First-principles data

Crystal & Space group & System & Theory & Remark & Result \\
\hline
bare TiN(100) & - & bis(tert-butylimido)bis(dimethylamido)molybdenum adsorbed on a full inhibitor layer of aniline (bound by aniline → C6H6N* + ½ H2; 4.5 per nm²), less one molecule per cell,, 1.78 nm² cell, gas at 10 Pa & transition-state theory on optB88-vdW//r2SCAN+rVV10 & not checked against measurements; with estimated vibrations & log10 of the equilibrium fractional coverage by the intact molecule at 250 °C, ignoring reactions -6.9 \\
ZnGaInO4 & P2/m, No. 10 & Vac_Ga-Hf_In, Ga and Zn ordered in rows, charge -1, spin 1/2, on the In site with 6 O at a mean 2.19 Å, about C1 symmetry, nucleus: O with 2 Zn at 1.96 Å and 1 Ga at 2.17 Å, with the most spin & HSE06 hybrid DFT & - & isotropic ¹⁷O hyperfine constant A_iso -51.1 MHz; A_dip(¹⁷O) (A∥ = A_iso + 2A_dip) -129 MHz; eQV_zz/h at the ¹⁷O nucleus -14.4 MHz; electric field gradient asymmetry parameter 0.10; integrated spin magnetization in the atom's Voronoi volume 0.885 electrons; l = 0 projected spin population in the atom's PAW sphere 0.013 electrons \\
AlMe2(OiPr) adsorbed on Ru(0001), with a full layer of H in fcc hollows & - & coverage 0.99 per nm², intact & r2SCAN+rVV10 & at best metastable, as a reacted form is lower in r2SCAN+rVV10 & total Bader charge summed over the adsorbate atoms, net of nuclear charge 0.02 e; change in surface work function due to the adsorbate -0.11 eV \\
SiHCH3* dissociation into CH3* and SiH* on Cu(111) & - & - & harmonic transition-state theory on optB88-vdW//rev-vdW-DF2 & the same calculation in rev-vdW-DF2 missed its lab check on barriers & log₁₀ of the forward rate constant kf (s⁻¹) at 200 °C 0.6; log₁₀ of the forward rate constant kf (s⁻¹) at 300 °C 2.7; log₁₀ of the forward rate constant kf (s⁻¹) at 400 °C 4.3; log10(k_rev/s⁻¹) at 300 °C, per site at unit coverages 10.2 \\
La2PI2 & P-3m1, No. 164 & r2SCAN structure & HSE06 hybrid DFT & without dispersion, so weakly bound layers or chains may lie too far apart & average Fermi velocity 6.36 ×10⁵ m/s \\
SiCl3/C49-TiSi2(021) (Si-terminated, a < c < b) & - & - & rev-vdW-DF2 & - & q_Bader(ads) -0.31 e; adsorption-induced work function change at a coverage of one adsorbate per 1.36 nm² 0.11 eV; maximum harmonic vibrational wavenumber of the adsorbate 532 1/cm \\
1,3-dimethylimidazol-2-ylidene adsorbed on bare Co(0001) & - & coverage 1.19 per nm², intact & rev-vdW-DF2 & the same calculation in r2SCAN+rVV10 missed its lab check & adsorption energy (negative if bound) -1.95 eV \\
aqueous half-reaction [Pd(OH)4(H2O)2] + 2 e⁻ ⇌ [Pd(OH)4]²⁻ + 2 H2O & - & - & ωB97M-V/SMD//B3LYP-D4 with no outer waters and a literature proton hydration energy & this method missed its lab check; the method's mean absolute error on like measurements is 0.49 V & standard electrode potential relative to the standard hydrogen electrode (SHE) 1.02 V \\
F-covered bixbyite Y2O3(111) with 3.1 F atoms per nm² & - & reaction Y(acac)2* + F* + Sn(acac)2(g) → Y(acac)3* + SnF(acac)(g) at a top Y atom (originally bonded to 3 O and 3 F), 1.94 nm² cell & HSE06-D3(BJ)//r2SCAN+rVV10 & not checked against measurements; a state may be metastable & reaction energy of the ligand uptake step 0.28 eV \\
ionizing electron–MnH(CO)5 collision producing MnH(CO)4 + CO⁺ + 2e in the gas phase & - & - & PBE0-D3(BJ)//ωB97X-D3(BJ) & not checked against measurements & 0 K thermochemical threshold energy 15.92 eV \\
single Fe atom on S-deficient freestanding monolayer 1T-TiS2, with a closest pair of S atoms removed from the top and bottom surfaces & - & - & HSE06+rVV10 on r2SCAN+rVV10 geometries & the same calculation in r2SCAN+rVV10 missed its lab check; includes a lasting relaxation of the sheet; the empty opening is metastable & E_bind at the most favourable binding site, free-atom reference, positive when bound 3.39 eV; transition-state energy for penetration relative to the free atom -2.14 eV; energy change from an adatom on the pristine sheet to the most stable site -0.04 eV; saddle-point energy for permeation through the sheet, relative to an adatom on the pristine sheet 1.21 eV \\
WF6/Cu2O(111) adsorption system with a bare substrate & - & coverage 0.81 per nm², intact & ωB97M-V//r2SCAN+rVV10 & not checked against measurements & adsorption energy (negative if bound) -1.40 eV \\
H-capped silicon (100)-(2×1) surface, one H on each atom of the dimers & - & reaction Si-H* + SiH3Cl → Si-SiH3* + HCl, 1.18 nm² cell & optB88-vdW//r2SCAN+rVV10 & not checked against measurements & ΔE_rxn (separated reactants → adsorbed products) 0.41 eV; overall reaction energy, separated reactants to separated products 0.56 eV; by-product desorption energy 0.15 eV \\
the I2 stacking fault on (0001) in a random hcp Ru0.667W0.333 alloy & - & without segregation & r2SCAN meta-GGA & rough & out-of-plane expansion at the fault 0.04 angstrom \\
oxygen-transfer redox reaction MoOCl3(g) + CO(g) → MoCl3(g) + CO2(g) & - & - & PBE0-D3(BJ)//ωB97X-D3(BJ) & the same calculation in ωB97M-V missed its lab check on activation energies & activation enthalpy at 298 K relative to the separated reactants on the doublet surface 105.2 kJ/mol \\
the gas-phase dissociative electron attachment e⁻ + HfEt(NMe2) → HfEt⁻ + NMe2 & - & - & CCSD(T)//ωB97X-D3(BJ) & not checked against measurements; the spin-orbit correction may lower a closed shell slightly too much & 0 K thermochemical threshold energy 4.02 eV \\